Calculated properties

| Formula | Symmetry | Case | Functional | Result |
|---|---|---|---|---|
| LaCr6S8 | R-3 | - | PBEsol+DMFT | largest lasting moment of a d shell in the paramagnet 0.263 μB; largest instantaneous moment of a d shell 1.902 μB |
| Y2ZrInC | P4/mmm | Zn substituting for In, 1 in 6 | DFT (PBEsol) | substitution energy 1.34 eV |
| Pd5CdP | P4/mmm | - | hybrid DFT (HSE06) | density of states within about 0.4 eV of the Fermi level 0.261 states/eV per atom |
| BaSr4Ca8 (110) surface | C2/m | film 15.5 angstroms in thickness | hybrid DFT (HSE06) | work function 2.68 eV |